First-principles data

Formula; Symmetry; Functional; Remark; Result
ordered HfGe₀.₅Si₀.₅O₄; C2, No. 5; GGA-PBE; doubtful; hole effective mass mh* harmonically averaged over directions 2.448 m0
Sn3Si3C4Ge2; P3m1; r²SCAN+rVV10; doubtful: it includes the strain energy of another functional's geometry; formation enthalpy 0.43 eV per atom